Simulation summary

Crystal, Space group, System, Functional, Remark, Result, expt.
hexagonal LaN (lanthanum nitride), #194, -, DFT-HSE06, doubtful: it includes the strain energy of another functional's geometry, ΔE_f -1.41 eV/atom, LaN (Fm-3m): formation enthalpy = -72 kcal/mol (298 K)
trigonal CaMg5P4 (calcium magnesium phosphide), #164, -, MS1, -, m_e* 0.43 m_e, -
MoPtZn, P4mm, -, r²SCAN+SOC, -, density of states within about 0.2 eV of the Fermi energy 0.560 states/eV per atom, -
cubic CuBC4N4, #215, -1.5% uniaxial strain along [001], DFT-r2SCAN, -, ε_s 3.3, -